Simulation summary

the gas-phase dissociative ionization e⁻ + TaF5(NMe3) → TaF4(NMe3) + F⁺ + 2 e⁻ by r2SCAN-D4//ωB97X-D3(BJ) (remark: not checked against measurements) → thermochemical threshold energy at 0 K 23.88 eV
gas-phase reaction GaF3 + H2S → GaF2(SH) + HF by transition-state theory on PBE0-D3(BJ) (remark: not checked against measurements; the saddle lies below the separated products; the reactants first form a complex; the barrier from the reactants' complex may be much higher) → log10 of the rate per molecule in s⁻¹ under 100 Pa of the co-reactant (300 °C) 6.6, log10 of the rate per molecule in s⁻¹ under 100 Pa of the co-reactant (400 °C) 6.0
monoclinic Hf0.5Zr0.5O2 of space group P21/c doped with Ta at a 6.25% cation-site fraction and N at a 3.12% anion-site fraction, fully relaxed Hf15Zr15Ta2O62N2 supercell, one special quasi-random structure by GGA-PBEsol (remark: not checked against measurements) → energy relative to the polar Pca21 phase -62.9 meV per formula unit
β-Si3N4 (space group P63/m), C on Si's site next to P on Si's site, in its lowest form at each charge by r²SCAN (remark: not checked against measurements) → transition level above valence band (0/-1) 3.22 eV, pressure coefficient of the transition level's height above the valence band (0/-1) 13 meV/GPa, pressure coefficient of the transition level's depth below the conduction band (0/-1) 1 meV/GPa
aqueous [In(C2H5O7P2)(OH)(H2O)3]⁻, octahedral, singlet, ligand bound by 2 phosphoryl O, protonated at alcohol O and phosphoryl O; ligand, in any protonation state: 1-hydroxyethane-1,1-diphosphonate by B3LYP-D4/C-PCM with no outer waters → O-H bond length of the most positive H 0.972 Å, zero-point energy 479.8 kJ/mol, coordination number of In 6
Si substituting for Sc at the Σ5 (310)[001] symmetric tilt grain boundary in L1_2-Al3Sc, area per solute atom of 1.06 nm² by GGA-PBEsol (remark: not checked against measurements) → Rice-Wang change in the work of separation per solute atom (negative if embrittling) (solute at its most stable site on either fracture surface) -0.83 eV
gaseous Mg(iPr-amd), name: (N,N'-diisopropylacetamidinato)magnesium by ωB97M-V without VV10//ωB97X-D3(BJ) (remark: not checked against measurements) → mean static electronic polarizability 25.7 Å³
gaseous GeMe3(NHtBu)⁺, doublet, cation of: (tert-butylamino)trimethylgermane by ωB97X-D3(BJ) → zero-point energy 6.789 eV
pristine Ru(0001), Sn atom (bonded to 4 N, and to 2 Ru of the surface) of intact adsorbed Sn(NMe2)4, at a coverage of 0.99/nm² by PBEsol ΔSCF on r2SCAN+rVV10 geometries (remark: not checked against measurements; partly dissociated, with a bond stretched by over 18%; at best metastable, as a reacted form is lower) → core-level Sn 3d5/2 binding-energy shift (relative to Sn bonded to 4 N in gaseous Sn(NMe2)4, after adding the adsorbate-free surface's work function) -1.09 eV
gaseous CF3CH2OCF2CHF2, name: 1,1,2,2-tetrafluoroethyl 2,2,2-trifluoroethyl ether by ωB97M-V//ωB97X-D3(BJ) → O 2p share of the orbital emptied by vertical ionization 61 %, F 2p share of the orbital emptied by vertical ionization 13 %, H 1s share of the orbital emptied by vertical ionization 13 %, C 2p share of the orbital emptied by vertical ionization 11 %, root-mean-square radius of the orbital emptied by vertical ionization 1.6 Å
metal-to-metal interface of fcc Al(111) with an interfacial O dose of 14.5 × 10¹⁴ at/cm², layers from bottom to top, close-packed rows in parallel, the two leads related by a twin by LAK + Landauer transport (remark: the same calculation in r2SCAN missed its lab check on sharp joins of pure metals; an idealized interface) → specific resistance 9.65 fΩ m², mean electron reflection probability 93.0 %, Landauer conductance per area 0.09635 ×10¹⁵ S/m²
a-SiN:H with 20 at.% H (Si44N62H26 model), one NO molecule, most favorable site in one cell, center to nearest glass atom 2.97 Å before insertion, shortest contact after insertion 2.44 Å for N–H by r2SCAN on r2SCAN+rVV10 geometries (remark: not checked against measurements; the glass is a bond-switching model; the search can miss sites where the gas takes an electron or reacts; a lower site may be missing) → solution energy (from the free gas, negative if bound) -0.21 eV